Simulation summary

RPA@r2SCAN gives CoNiB2 (space group Pm) an enthalpy of mixing ΔH_mix from the Cmcm end members NiB and CoB of -0.939 meV atom⁻¹.